Crystal, Method, Remark, Electron injection barrier [eV], Hole injection barrier [eV]
"rhombohedral KSmS2(10-14) with a tetragonal TaP(103) overlayer, coincidence cell 2", r2SCAN+rVV10 with HSE06 band edges, this method failed a lab check: a barrier's change between two metals on one substrate; 4f levels left out, 1.37, 1.72
Pm-3m ScAl3(100) on C2/c Ba2ZnO3(001), r2SCAN+rVV10 with HSE06 band edges, this method failed a lab check: a barrier's change between two metals on one substrate, 1.23, 3.24
1L MoSi2N4 in contact with Pb(100), r2SCAN+rVV10 with HSE06 band edges, "this method failed a lab check: a barrier's change between two contacts, against spectra", 0.177, 2.20
P63/mmc Ti(0001) on I4/mmm Ba4Sb2O(001), r2SCAN+rVV10 with HSE06 band edges, this method failed a lab check: a barrier's change between two metals on one substrate, -0.000222, 0.956
Fm-3m Pd(100) on Fm-3m ScN(100), r2SCAN+rVV10 with HSE06 band edges, this method failed a lab check: a barrier's change between two metals on one substrate, 0.297, 0.626
cubic Lu2O3(110) with a trigonal ZrTe2(0001) overlayer, r2SCAN+rVV10 with HSE06 band edges, this method failed a lab check: a barrier's change between two metals on one substrate, 4.32, 1.39
hexagonal CaIn2P2(0001) with a hexagonal Mg(0001) overlayer, r2SCAN+rVV10 with HSE06 band edges, this method failed a lab check: a barrier's change between two metals on one substrate, 0.948, 0.193
1L GeSe in contact with Ir(111), r2SCAN+rVV10 with HSE06 band edges, "this method failed a lab check: a barrier's change between two contacts, against spectra", 0.933, 0.938